| Crystal | Theory | Remark | Result |
|---|---|---|---|
| substitutional F on the O site in amorphous In-Ga-O (In:Ga = 1:1) | HSE | a learned potential made the glass; not checked against measurements; some sites trap no further electrons; some of its traps are shallow in r2SCAN, and may ionise in a larger cell | SD of the (+1/-1) CTL over sites 0.31 eV |
| O vacancy with one H inside, in amorphous InZnO (cation ratio In:Zn = 1:5) | HSE06 (relaxed in HSE06) | a learned potential made the glass; not checked against measurements; the RPA puts such levels lower in energy; leaves out sites that trap nothing; some of its traps are shallow in r2SCAN, and may ionise in a larger cell | SD of the (+1/-1) CTL over sites 0.34 eV; standard deviation of the (+1/-1) charge transition level over sites, after any downhill hop in each charge state 0.34 eV |
| H_i defect in amorphous In-Ga-Zn oxide, cation ratio In:Ga:Zn = 1:3:2 | HSE06 (relaxed in HSE06) | a learned potential made the glass; not checked against measurements; the RPA puts such levels lower in energy | standard deviation σ of the site-resolved (+1/-1) charge-state transition levels (hydride centers only at charge -1) 0.11 eV |
| H_i defect in amorphous In-Ga-Zn oxide, cation ratio In:Ga:Zn = 10:1:1 | HSE | a learned potential made the glass; not checked against measurements; the RPA puts such levels lower in energy | standard deviation σ of the site-resolved (+1/-1) charge-state transition levels (hydride centers only at charge -1) 0.19 eV |
| V_O in low-density a-InGaZnO₄ (5.53 g/cm³) | HISS | a learned potential made the glass; not checked against measurements; some of its traps are shallow in r2SCAN, and may ionise in a larger cell | SD of the (+2/0) CTL over sites 0.29 eV; standard deviation of the (+2/0) charge transition level over sites, after any downhill hop in each charge state 0.30 eV; σ_sites of the +2/0 transition level, both charges at a single site 0.32 eV |
| interstitial H in amorphous Ga-Zn oxide (Ga:Zn = 1:2) | HSE | a learned potential made the glass; not checked against measurements; the RPA puts such levels lower in energy | standard deviation σ of the site-resolved (+1/-1) charge-state transition levels (hydride centers only at charge -1) 0.16 eV |
| two H sitting in one O vacancy of amorphous Ga-Zn oxide having Ga:Zn = 5:1 | r²SCAN | a learned potential made the glass; not checked against measurements; the RPA puts such levels lower in energy | SD of the (+2/0) CTL over sites 0.23 eV; standard deviation of the (+2/0) charge transition level over sites, after any downhill hop in each charge state 0.29 eV |
| an O vacancy in amorphous Ga-Zn oxide (Ga:Zn = 1:1) | HSE06 (relaxed in HSE06) | a learned potential made the glass; not checked against measurements; the RPA puts such levels lower in energy | SD of the (+2/0) CTL over sites 0.43 eV; standard deviation of the (+2/0) charge transition level over sites, after any downhill hop in each charge state 0.35 eV; σ_sites of the +2/0 transition level, both charges at a single site 0.35 eV |
| V_O filled by two H in amorphous In-Ga-Zn-O, In:Ga:Zn = 3:1:2 | HSE06 (relaxed in HSE06) | a learned potential made the glass; not checked against measurements; the RPA puts such levels lower in energy | SD of the (+2/0) CTL over sites 0.20 eV; standard deviation of the (+2/0) charge transition level over sites, after any downhill hop in each charge state 0.22 eV |
| V_O filled by two H in amorphous In-Ga-Zn-O, In:Ga:Zn = 5:1:3 | HISS | a learned potential made the glass; not checked against measurements | SD of the (+2/0) CTL over sites 0.26 eV; standard deviation of the (+2/0) charge transition level over sites, after any downhill hop in each charge state 0.16 eV |
| an O vacancy holding one H in amorphous In-Zn oxide (In:Zn = 2:1) | HSE | a learned potential made the glass; not checked against measurements; the RPA puts such levels lower in energy; leaves out sites that trap nothing; some of its traps are shallow in r2SCAN, and may ionise in a larger cell | SD of the (+1/-1) CTL over sites 0.34 eV; standard deviation of the (+1/-1) charge transition level over sites, after any downhill hop in each charge state 0.32 eV |
| N_O in amorphous In-Ga-Zn-O (In:Ga:Zn = 2:1:3) | r²SCAN | a learned potential made the glass; not checked against measurements, and a related check on crystals missed | SD of the (+1/-1) CTL over sites 0.32 eV; std. dev. among sites of the +1/-1 transition energy level w.r.t. the VBM 0.31 eV |